[Ce(C$_7$H$_5$O$_2$)(H$_2$O)$_7$]²⁺ in aqueous solution (capped square antiprismatic, doublet, ligand bound by 2 carboxyl O; ligand, in any protonation state: benzoate) was studied in ωB97M-V/SMD//B3LYP-D4 with no outer waters, where its lowest Wiberg bond order from Ce to the ligand's carboxyl O equals 0.32, its highest Wiberg bond order from Ce to the ligand's carboxyl O equals 0.34, its lowest Wiberg bond order from Ce to water equals 0.28 and its highest Wiberg bond order from Ce to water equals 0.30.